With DFT-PBEsol, we obtain for AlNi<sub>3</sub> (space group Pm-3m, no. 221) (L12 structure, in tension along [100], other stresses relaxed) a total magnetization per 4-atom cell under 0% tensile strain of 0.72 Bohr magnetons, a total magnetization per 4-atom cell under 1% tensile strain of 0.72 Bohr magnetons, a total magnetization per 4-atom cell under 2.5% tensile strain of 0.70 Bohr magnetons, a total magnetization per 4-atom cell under 5% tensile strain of 0.64 Bohr magnetons, a total magnetization per 4-atom cell under 7.5% tensile strain of 0.56 Bohr magnetons and a total magnetization per 4-atom cell under 10% tensile strain of 0.46 Bohr magnetons.